InAlPSb in P3m1, (11-20) surface, 8.5 Å film by vdW-DF2 => electron affinity χ 3.9 eV
Sr2FeTaO6, thin film exposing the (010) face, film thickness ~11 Å by DFT-PBEsol (remark: not the ground state) => electron affinity χ 4.6 eV
K2AgCoH6 in P-3m1, (11-20) surface, 8.4 Å film by DFT-r2SCAN => electron affinity χ 2.2 eV
imiterite Ag2HgS2, (1 0 0)-oriented surface, thickness t = 11.6 Å by DFT-HSE06 => electron affinity χ 4.5 eV
CaRhSb2 in R3m, #160, (11-20)-oriented surface, thickness t = 8.5 Å by DFT-HSE06 => electron affinity χ 3.8 eV
GaB2P3 in Imm2, (100) surface, 8.4 Å film by DFT-PBEsol => electron affinity χ 4.9 eV
CaMgSi2P4 in I-4, #82, (1 0 0)-oriented surface, thickness t = 15.8 Å by DFT-PBEsol => electron affinity χ 4.6 eV
Al2SbBi, thin film exposing the (110) face, approximately 9 Å thick, with P on the outermost Bi sites by DFT-PBEsol => electron affinity χ 4.2 eV
ordered Mg0.6Hg0.4Se in I-4m2, #119, (1 0 0)-oriented surface, thickness t = 8.5 Å by MS1 => electron affinity χ 4.2 eV
Cs2ZnSnTe4 in I-42m, #121, (1 0 0)-oriented surface, thickness t = 9.0 Å by DFT (LDA) => electron affinity χ 4.0 eV
Cs2LuAgF6 in Fm-3m, #225, (1 1 0)-oriented surface, thickness t = 9.7 Å by DFT-PBEsol => electron affinity χ 3.4 eV
RbAlS2 in Ama2, (110) surface, 13.1 Å film by N12 => electron affinity χ 2.2 eV
Ba4SnF10 in I4/m, #87, (1 0 1)-oriented surface, thickness t = 10.3 Å by DFT-HSE06 => electron affinity χ 0.7 eV
USb2O6 in C2/m, #12, nanosheet, 2-layer by HISS => electron affinity χ 3.0 eV
RhNbO4 in P2/c, #13, (0 1 0)-oriented surface, thickness t = 17.1 Å by BEEF-vdW => electron affinity χ 6.1 eV
In2O3 in R-3, #148, (11-20)-oriented surface, thickness t = 11.1 Å by DFT-r2SCAN => electron affinity χ 5.5 eV [measured: In2O3 (Ia-3): electron affinity = 4.5 eV]
BaMgO2 in P4/nmm, #129, (1 0 0)-oriented surface, thickness t = 11.8 Å by OFR2 => electron affinity χ 1.1 eV
CuBiO2 in C2/m, (010) surface, 7.2 Å film by DFT-PBEsol => electron affinity χ 3.2 eV
NpCl3 in P6_3/m, #176, (0001)-oriented surface, thickness t = 4.2 Å by DFT-PBEsol => electron affinity χ 4.5 eV
Zr3TiS4Se4, sheet by rev-vdW-DF2 (remark: doubtful) => electron affinity χ 5.6 eV
In2Al3P3As2 in Cm, (010) surface, 8.1 Å film by r²SCAN+D3(BJ) => electron affinity χ 4.0 eV
LiYS2 in I4_1/amd, #141, (1 0 0)-oriented surface, thickness t = 10.8 Å by DFT-PBEsol => electron affinity χ 3.5 eV
WMo2S5Te, neutral S vacancy (site 2 of 5) in a sheet, 27-atom host supercell by DFT-PBEsol (remark: doubtful) => electron affinity χ 4.0 eV
MgBiO3 in R-3, #148, (11-20)-oriented surface, thickness t = 8.4 Å by DFT-PBEsol => electron affinity χ 5.1 eV
ordered PbS0.25Se0.75 in C2/m, #12, (0 1 0)-oriented surface, thickness t = 8.6 Å by HISS => electron affinity χ 3.3 eV
ScSeS in C2/m, #12, (0 0 1)-oriented surface, thickness t = 15.1 Å by HSEsol => electron affinity χ 4.1 eV
ordered Sn0.5Ge0.5 in P2_1, #4, (0 0 1)-oriented surface, hydrogen-terminated film, 15.1 Å thick by DFT-r2SCAN => electron affinity χ 4.2 eV
MgS2 in R-3m, (11-20) surface, 3.9 Å film by HSE06@PBE => electron affinity χ 3.6 eV
SnZnO2 in Pm, #6, (0 1 0)-oriented surface, thickness t = 15.3 Å by DFT-HSE06 => electron affinity χ 2.8 eV
CoTiRhSe4 in Cm, #8, (0 1 0)-oriented surface, thickness t = 3.5 Å by DFT-r2SCAN => electron affinity χ 5.1 eV
InSbO3 in R3m, #160, (11-20)-oriented surface, thickness t = 11.9 Å by DFT (LDA) (remark: doubtful: the cells may differ in a second way, such as a distortion that only some of them made, so their differences needn't come from the stated change) => electron affinity χ 4.4 eV
PbMn2Br6 in C2/m, sheet, 1 layer by r²SCAN+D3(BJ) => electron affinity χ 3.7 eV